{"compound": "amorphous 1:4:1 indium-gallium-zinc oxide", "system": "O atom (bonded to 2 Ga and 1 Zn; 1.63 Å from the defect) at an O vacancy holding two H (charge +2; as one H on metal and a hydroxyl; the missing O was bonded to 3 Ga and 1 Zn; nearest metals Ga at 1.8 Å, Ga at 2.0 Å, Ga at 2.4 Å, Zn at 2.7 Å and Ga at 3.5 Å)", "method": "HSE06 on r2SCAN geometries", "remark": "such values missed their lab check; a learned potential made the glass", "quadrupole coupling C_Q of ¹⁷O [MHz]": 4.48}
{"compound": "A-type lanthanum(III) oxide", "system": "native oxygen interstitial (O_i), net spin 0 μB at charge 0 and 1 μB at charge -1, in a metastable form at charge -1", "method": "HISS", "remark": "one charge is never the lowest (negative U)", "mass-weighted displacement ΔQ between the charge states (0/-1) [amu^½ Å]": 2.73, "largest displacement of an atom between the charge states (0/-1) [Å]": 0.10}
{"compound": "bcc Mo Σ11 (113)[1-10] symmetric tilt grain boundary containing In", "system": "one solute atom per 0.99 nm²", "method": "r²SCAN", "remark": "only its sign was checked against measurements", "Rice-Wang change in the work of separation per solute atom (negative if embrittling) (solute left where the cleavage finds it) [eV]": -0.87, "change in the work of separation per area (solute left where the cleavage finds it) [J/m²]": -0.14}
{"compound": "Lu2Au2In", "space_group": "P4/mbm, no. 127", "system": "(001) top surface, current along [100], single crystal with fully diffuse surfaces", "method": "RPBE + a Boltzmann size-effect model", "remark": "not checked against measurements; its bulk resistivity comes from a calculation that missed its lab check; the phonons aren't converged; the lattice has imaginary phonons at 295 K in one or more functionals", "square-wire resistivity at 295 K (5 nm wide) [μΩ cm]": 89.4, "square-wire resistivity at 295 K (10 nm wide) [μΩ cm]": 71.9, "square-wire resistivity at 295 K (20 nm wide) [μΩ cm]": 63.2}
{"compound": "an O vacancy near the interface of amorphous Al2O3 on monolayer WSe2", "system": "4.3 Å into the amorphous Al2O3 from interface 2, at a site bonded to 3 Al, Fermi level at the VBM of monolayer WSe2, against O2 molecules", "method": "HISS", "remark": "one site in one model; not checked against measurements", "formation energy (charge +1) [eV]": 5.13, "formation energy (charge 0) [eV]": 6.55}
{"compound": "MoSe2 (2H polytype, P63/mmc) containing 6.7×10²⁰ Te atoms per cm³ on 2.08% of its Se lattice sites", "system": "bulk layered crystal, periodic array of neutral dopants, at the undoped r2SCAN+rVV10 lattice, no spin-orbit coupling", "method": "HSE06 on r2SCAN+rVV10 geometries", "remark": "this method missed its lab check", "computed change in the band gap on doping (between the host-like band edges) [eV]": -0.022}
{"compound": "aqueous-phase [Hf(C2H3O2)2(OH)3(H2O)]−", "system": "pentagonal bipyramidal, singlet, ligand bound by 3 carboxyl O; ligand, in any protonation state: acetate", "method": "ωB97M-V/SMD//B3LYP-D4 with 12 explicit outer waters", "total intrinsic atomic orbital charge on the outer waters [e]": -0.40}
{"compound": "H/Si(111) at 1 ML on top Si sites with 5.2 H atoms per nm² swapped for F", "system": "one impact of a neutral 50 eV Ar atom, incident along the normal, aimed at a point 0.1 Å from the highest Si atom, on a line that passes 0.10 Å from H 1.5 Å above the top and 0.10 Å from Si at the top, slab at 0 K, depths below the host's highest atom, negative above it", "method": "r2SCAN molecular dynamics", "remark": "one trajectory, not a mean", "kinetic energy of the projectile (at 0.8 fs) [eV]": 50.00, "kinetic energy of the projectile (at 5 fs) [eV]": 49.89, "kinetic energy of the projectile (at 9.2 fs) [eV]": 48.91, "kinetic energy of the projectile (at 13.4 fs) [eV]": 44.05, "kinetic energy of the projectile (at 16.7 fs) [eV]": 34.65, "kinetic energy of the projectile (at 18.2 fs) [eV]": 30.07}
{"compound": "amorphous indium zinc oxide with an atomic In:Zn ratio of 1:3", "system": "H atom (of a hydroxyl; nearest O at 0.997 and 1.66 Å; its O has Zn at 2.01 Å (which has 4 O), In at 2.10 Å (5 O), In at 2.54 Å (6 O)) at interstitial H (charge +1; as a hydroxyl; nearest metals Zn at 2.3 Å, Zn at 2.5 Å, In at 2.8 Å, In at 2.8 Å and In at 3.0 Å)", "method": "LAK on r2SCAN geometries", "remark": "such values missed their lab check, which had only other elements; a learned potential made the glass; includes a lasting rearrangement of the glass", "quadrupole coupling C_Q of ²H [MHz]": 0.202, "field-gradient asymmetry η": 0.05}
{"compound": "amorphous 10:1:1 indium-gallium-zinc oxide", "system": "O atom (bonded to 3 In and 1 Ga at 1.86 to 2.36 Å), defect-free, quenched sample 5", "method": "HSE06 on r2SCAN geometries", "remark": "such values missed their lab check; a learned potential made the glass", "quadrupole coupling C_Q of ¹⁷O [MHz]": 2.54}
{"compound": "amorphous indium zinc oxide with an atomic In:Zn ratio of 1:1", "system": "O atom (bonded to 1 In and 3 Zn; 3.38 Å from the defect) at an O vacancy (charge +2; the missing O was bonded to 1 In and 2 Zn; nearest metals Zn at 2.0 Å, In at 2.1 Å, Zn at 2.4 Å, Zn at 3.4 Å and Zn at 3.4 Å)", "method": "LAK on r2SCAN geometries", "remark": "such values missed their lab check; a learned potential made the glass; includes a lasting rearrangement of the glass; the sign means little, as η is near 1", "quadrupole coupling C_Q of ¹⁷O [MHz]": 1.59}
{"compound": "palladium monosilicide", "space_group": "Pnma, no. 62", "system": "decohesion between adjacent (100) planes, MnP-type structure, axes b < a < c, a corrugated cut whose sides interlock by 0.03 Å, with Pd outermost on both sides", "method": "r2SCAN+rVV10 on r2SCAN geometries", "remark": "not checked against measurements", "relaxed work of separation (both faces together, in the 1×1 cell) [J/m²]": 3.72}
{"compound": "α-aluminium oxide", "system": "aluminum-site silicon paired with aluminum-site carbon (SiAl–CAl), charge +1, C3 symmetry, atom: the defect's C, with 3 O as neighbours", "method": "r²SCAN", "on-site force constant (stiffest axis, with all other atoms held) [eV/Å²]": 41.9, "on-site force constant (middle axis, with all other atoms held) [eV/Å²]": 41.6, "on-site force constant (softest axis, with all other atoms held) [eV/Å²]": 14.9}
{"compound": "a-InGaZnO4 (6.9 OH/nm²)", "system": "band of the O-H stretch of hydrogen-bonded OH bonded to Hf and In (one mode per cell) at the reacting site before the step O-HfCl3* + H2O → O-HfCl2(OH)* + HCl (earlier: HfCl4 binds at O-H and loses Cl as HCl), 1.2 nm² cell", "method": "GGA-PBEsol", "remark": "not checked against measurements; one small patch, and a learned potential made the glass; other bonds also changed, which the equation doesn't show", "infrared intensity (per cell, field normal to the surface) [km/mol]": 480}
{"compound": "bare monoclinic HfO2(-111)", "system": "reaction Ta(NMe2)5 → Ta(NMe2)4* + NMe2* (dissociative adsorption), 1.31 nm² cell", "method": "HSE06-D3(BJ)//r2SCAN+rVV10", "remark": "r2SCAN+rVV10 missed its lab check on barriers; a higher saddle may lie on the way; a lower path may exist", "activation barrier (from the adsorbed state) [eV]": 1.47, "transition-state energy (relative to the separated reactants) [eV]": -1.04, "reverse barrier [eV]": 1.42, "overall barrier (largest rise from any state to a later one) [eV]": 1.47}
{"compound": "otherwise clean GaAs(110)", "system": "reaction CH3* + H* → CH4(g) (recombinative desorption) at two bonded surface atoms (Ga-CH3 and Sb-H), 1.35 nm² cell", "method": "HSE06-D3(BJ)//r2SCAN+rVV10", "remark": "not checked against measurements", "reaction energy (to the separated products) [eV]": -0.38, "reaction energy (to the adsorbed products, before desorption) [eV]": -0.60, "desorption energy of the gaseous product [eV]": 0.22}